Computed values

Within LDA, Nb₃C₂ in #194 is found to have a DOS near EF (about ±0.2 eV) of 0.695 states/eV per atom.
AlGa₃InNAs₄ in #8 was studied in r²SCAN, where its DOS near EF (about ±0.2 eV) equals 0.018 states/eV per atom.
Within PBE, WTiO4 in Cmmm (+0.8% uniaxial strain along [010]) is found to have a DOS near EF (about ±0.2 eV) of 0.634 states/eV per atom, an E(ε) − E(0) of 0.833 meV atom⁻¹ and an axial stress under uniaxial loading (tensile positive) of 2.904 GPa.
MnCo7 in P4/mmm (+3% biaxial strain in the (001) plane, other dimensions held) was studied in PBEsol, where its DOS near EF (about ±0.2 eV) equals 1.297 states/eV per atom, its spin polarization near EF equals -69.20 %, its maximum site-projected spin moment equals 2.995 μ_B, its E(ε) − E(0) equals 25.42 meV atom⁻¹ and its mean in-plane stress σ∥ (positive = tensile) equals 11.91 GPa.
L21 Co₂FeSi (-0.5% biaxial strain parallel to (001)) was studied in PW91 (remark: doubtful), where its DOS near EF (about ±0.2 eV) equals 0.988 states/eV per atom and its spin polarization near EF equals -61.03 %.
TaN in P-62m (+1.5% biaxial strain in the (0001) plane) was studied in AM05, where its DOS near EF (about ±0.2 eV) equals 0.099 states/eV per atom, its E(ε) − E(0) equals 11.31 meV atom⁻¹ and its mean in-plane stress σ∥ (positive = tensile) equals 10.35 GPa.
Within PBE, FeRuBi₂O₆ in #25 (remark: doubtful) is found to have a DOS near EF (about ±0.2 eV) of 0.366 states/eV per atom, a spin polarization near EF of -67.27 % and a maximum site-projected spin moment of 3.557 μ_B.
CoFe₂Mn in #65 (+3% biaxial strain parallel to (100)) was studied in SCAN, where its DOS near EF (about ±0.2 eV) equals 0.744 states/eV per atom, its mean magnitude of the group velocity on the Fermi surface equals 3.485 10⁵ m/s, its spin polarization near EF equals 14.64 % and its maximum site-projected spin moment equals 2.583 μ_B.
Within PBE+D3(BJ), Pt₂HfSeTe₅ in #156 is found to have a DOS near EF (about ±0.2 eV) of 0.292 states/eV per atom.
Within PBEsol, Si5C4Ge in R3m (at 2.5 GPa) (remark: doubtful: the cell's symmetry or starting geometry may have kept it from a lower structure) is found to have a DOS near EF (about ±0.2 eV) of 0.222 states/eV per atom.
A sheet of VSeTe (+3% uniaxial strain in its plane, at right angles to a shortest lattice vector, other dimensions held) was studied in PBE, where its DOS near EF (about ±0.2 eV) equals 0.293 states/eV per atom, its spin polarization near EF equals -22.51 % and its maximum site-projected spin moment equals 0.883 μ_B.
Within PBE, rutile VO2 in P42/mnm (-3.6% uniaxial strain along [001], other dimensions held) is found to have a DOS near EF (about ±0.2 eV) of 0.512 states/eV per atom, a spin polarization near EF of 73.18 %, a maximum site-projected spin moment of 0.979 μ_B, an E(ε) − E(0) of 19.26 meV atom⁻¹ and an axial stress under uniaxial loading (tensile positive) of -16.43 GPa.